At the HSE06 level, the (101) Ta$_{4}$VMn$_{5}$ surface (P4/mmm) (film thickness 11.7 Å) shows a density of states within about 0.2 eV of the Fermi energy of 0.281 states/eV per atom.